At the PET-MAD-S 1.6 (machine-learned potential) level, MgHgSi2Sb4 (I-4) shows a minimum optical phonon frequency ω_min at the Γ point (imaginary modes negative) of 39.16 1/cm.

According to vdW-DF3-opt1, the calcium lanthanum iron carbide Ca3LaFe4C4 (I4mm, no. 107) has a N(E) within ~0.4 eV of EF of 0.795 states/eV per atom.

At the r²SCAN+rVV10 level, intermetallic CoCu7 (Fmmm, no. 69) shows a N(E) within ~0.4 eV of EF of 0.360 states/eV per atom and a maximum site-projected spin moment of 1.893 μ_B.

At the rVV10 level, the manganese nickel telluride MnNiTe4 (P2/m, no. 10) shows an average volume per atom of 25.3 Å^3/atom.

According to r²SCAN, hexagonal LiO (uniaxial [11-20] strain of -1%) has an energy difference ΔE with respect to the unstrained lattice of 0.514 meV/atom and a uniaxial stress (tension positive) of -1.584 GPa.

At the rVV10 level, the hafnium zirconium sulfide HfZr2S6 (C2/m, no. 12) shows an enthalpy of formation of -1.70 eV/atom.

At the PET-OMAD-S (machine-learned potential) level, ordered Sn0.4Ge0.6 (Imma, no. 74) shows an enthalpy of formation of 0.05 eV/atom.

According to r²SCAN, the lead tungsten oxide Pb2WO5 (C2/c, no. 15) has an average volume per atom of 15.0 Å^3/atom.

According to GGA-PBEsol, the nickel germanide Ni5Ge (C2/m, no. 12) (remark: without LO-TO splitting) has an ω_max(Γ) of 298 1/cm.

At the rVV10 level, F (Cmce) (at 2 GPa) shows an average volume per atom of 11.7 Å^3/atom.

At the LDA level, CsK3AuCl3 (Pm-3m) shows a K4AuCl3–Cs4AuCl3 mixing energy (Pm-3m endmembers as reference) of 35.56 meV/atom, a νH of 0.312, a speed of sound (longitudinal, polycrystalline) of 2.999 km s⁻¹, a transverse wave speed cT in a polycrystalline solid of 1.568 km s⁻¹ and a θD^el of 163.6 K.

According to HSE, the copper fluoride CuF3 (R-3c, no. 167) (remark: doubtful) has an average volume per atom of 13.0 Å^3/atom.

According to AM05, AlAgSeS (P3m1, no. 156) has a computed Eg^dir of 1.038 eV.

According to r²SCAN+D3(BJ)+SOC, TiReS3Se (P3m1, no. 156) has a magnetic moment per atom of 0.12 μB/atom.

At the HSE level, CdAlSiN3 (P21) (+1.5% biaxial strain in the (100) plane) shows a computed Eg^dir of 3.999 eV, an energy difference ΔE with respect to the unstrained lattice of 6.126 meV/atom and an average in-plane normal stress (+ tensile, − compressive) of 5.749 GPa.

At the MACE-MPA-0 (machine-learned potential) level, KGaSiS4 (I-4, no. 82) shows an average volume per atom of 25.6 Å^3/atom.

At the r²SCAN level, ordered Mg0.2Cd0.8Se0.4Te0.6 (R3m, no. 160) (external pressure of 6 GPa) shows a minimum optical phonon frequency ω_min at the Γ point (imaginary modes negative) of 12.13 1/cm.

At the HSE level, HfTiSi2O8 (I-4m2) shows a computed band-gap energy of 4.24 eV.

At the r²SCAN level, ordered MgGeAs0.5P1.5 (C2, no. 5) shows an average distance d_avg from P to the 4 nearest atoms of 2.440 Å and an average distance d_avg from As to the 4 nearest atoms of 2.515 Å.

According to r²SCAN, the lanthanum tin carbide La3SnC (I4mm, no. 107) (remark: doubtful: it relaxed to a cell whose proportions differ from the given one's by over 8%) has an average volume per atom of 30.0 Å^3/atom.

According to GGA-PBEsol, the indium tin sulfide In2SnS5 (P1, no. 1) has a minimum optical phonon frequency ω_min at the Γ point (imaginary modes negative) of 39.83 1/cm, a direction-averaged optical dielectric constant of 5.945 and a zero-frequency electronic refractive index (directional average) of 2.438.

According to GGA-PBEsol, the tin carbide SnC (P4_2/mnm, no. 136) (remark: without LO-TO splitting) has an ω_max(Γ) of 685 1/cm.

According to GGA-PBEsol, intermetallic CdPtNiPb (F-43m, no. 216) has a minimum optical phonon frequency ω_min at the Γ point (imaginary modes negative) of 71.78 1/cm.

According to r²SCAN, the cesium silver rhodium fluoride CsAg2RhF6 (R-3, no. 148) (uniaxial [11-20] strain of +0.8%) (remark: without LO-TO splitting) has an ω_max(Γ) of 515 1/cm.

At the r²SCAN+rVV10 level, the scandium nickel silicide Sc2Ni2Si (Immm, no. 71) shows an enthalpy of formation of -0.73 eV/atom.

At the r²SCAN level, Lu4SnC2Sb (P-6m2) shows a minimum optical phonon frequency ω_min at the Γ point (imaginary modes negative) of 41.75 1/cm.

At the HISS+SOC level, the lanthanum silver aluminum germanide La3AgAl3Ge2 (P-62m, no. 189) shows a N(E) within ~0.2 eV of EF of 0.391 states/eV per atom.

According to r²SCAN, ScSi2NbO8 (I-4) has a minimum optical phonon frequency ω_min at the Γ point (imaginary modes negative) of 221.5 1/cm, an average lattice thermal conductivity at 300 K of 12.90 W m-1 K-1, a κL perpendicular to c at 300 K of 15.02 W m-1 K-1, a κph ∥ c at 300 K of 8.672 W m-1 K-1 and a Tr(κL)/3 at 300 K with zero isotopic mass variance of 12.93 W m-1 K-1.

According to SevenNet-0 (machine-learned potential), Sr3CaLi2 (P4/mmm) has an enthalpy of formation of 0.02 eV/atom.

According to PET-OMat-S (machine-learned potential), intermetallic TaWMo4 (Cmmm, no. 65) (-1% (010) biaxial strain) has a minimum optical phonon frequency ω_min at the Γ point (imaginary modes negative) of 138.4 1/cm.

According to PET-MAD-S 1.6+D3(BJ) (machine-learned potential), rutile SnO2 (+1.2% shear deformation between [001] and [110]) has an energy difference ΔE with respect to the unstrained lattice of 0.487 meV/atom and a τ_shear of 1.140 GPa.

At the GGA-PBEsol level, CaMg2SeS2 (Immm, no. 71) shows a hole conductivity effective mass (directional harmonic mean) of 0.454 m_e, a Voigt–Reuss–Hill shear modulus of 42.93 GPa, an E_VRH of 105.8 GPa, a highest phonon frequency at q = 0 for the cell used in the calculation of 287.6 1/cm, a CaMg2S3–CaMg2Se3 mixing energy (Immm endmembers as reference) of 10.34 meV/atom and a νH of 0.232.